Calculated properties

GGA-PBE predicts that the (112̄0) facet of RhCo (No. 166) (6.6 Å film) has a D(E) averaged from about 0.2 eV below to about 0.2 eV above EF of 1.415 states/eV per atom, a spin polarization P close to the Fermi level of -30.78 % and a maximum site-projected spin moment of 2.003 μ_B.
DFT-LDA predicts that a (100) film of TaW (about 11 Å thick, with Nb for the outermost Ta) has a D(E) averaged from about 0.2 eV below to about 0.2 eV above EF of 1.108 states/eV per atom.
GGA-PBE gives the (112̄0) facet of NbVC (No. 156) (6.1 Å film) a D(E) averaged from about 0.2 eV below to about 0.2 eV above EF of 0.994 states/eV per atom.
r²SCAN gives rhombohedral nickel carbide a D(E) averaged from about 0.2 eV below to about 0.2 eV above EF of 0.616 states/eV per atom.
GGA-PBEsol gives Ba₂N (dibarium nitride) (No. 166) a D(E) averaged from about 0.2 eV below to about 0.2 eV above EF of 0.664 states/eV per atom and a Fermi-surface average of vF of 2.785 10⁵ m/s.
GGA-PBEsol gives Fe₃NiSi₂ (No. 38) a D(E) averaged from about 0.2 eV below to about 0.2 eV above EF of 0.804 states/eV per atom, a spin polarization P close to the Fermi level of -28.95 % and a maximum site-projected spin moment of 1.796 μ_B.
GGA-PBE predicts that the (112̄0) facet of Al₂CS (No. 166) (4.8 Å film) has a D(E) averaged from about 0.2 eV below to about 0.2 eV above EF of 0.260 states/eV per atom.
GGA-PBE gives the (110) facet of ordered Ti₀.₅Zr₀.₅C (No. 123) (20.5 Å film) a D(E) averaged from about 0.2 eV below to about 0.2 eV above EF of 0.142 states/eV per atom.
DFT-LDA predicts that the (010) facet of marcasite chromium diantimonide (13.5 Å film) has a D(E) averaged from about 0.2 eV below to about 0.2 eV above EF of 0.814 states/eV per atom, a spin polarization P close to the Fermi level of 6.19 % and a maximum site-projected spin moment of 3.352 μ_B.
DFT-LDA gives PtPdGeSi (No. 26) a D(E) averaged from about 0.2 eV below to about 0.2 eV above EF of 0.260 states/eV per atom.
GGA-PBE predicts that a freestanding sheet of Ge₂MoCrTe₆ (No. 146) (2 layers) has a D(E) averaged from about 0.2 eV below to about 0.2 eV above EF of 0.268 states/eV per atom, a spin polarization P close to the Fermi level of 0.32 % and a maximum site-projected spin moment of 3.144 μ_B.
r²SCAN predicts that Cr2SbBr2I (Pmm2) (remark: doubtful) has a D(E) averaged from about 0.2 eV below to about 0.2 eV above EF of 0.370 states/eV per atom.